Calculated properties

r2SCAN+rVV10 predicts that an Al adatom on Ag(110) (remark: this method missed its lab check on metal adatoms) has an adsorption energy relative to the free atom (negative = bound) of -3.492 eV.
rev-vdW-DF2 predicts that P on 1L 1T-ZrS2 (one adsorbed atom) (remark: not checked against measurements) has an adsorption energy relative to the free atom (negative = bound) of -1.752 eV.